DFT results

Al on Si's site with added H near the interface of nitrided SiO2 on the polar faces of 4H-SiC, 0.5 Å from interface 1 into the 4H-SiC, Si-face (0001) 4H-SiC in contact with nitrided SiO2 by HSE (remark: one site in one model; a metastable level; its depth differs with its charge; this method missed its lab check) -> defect level (0/-1) above EV of 4H-SiC 2.85 eV